Calculated properties

* ZnAlPSe (Pca21): r2SCAN+rVV10 volume 21 Å3/atom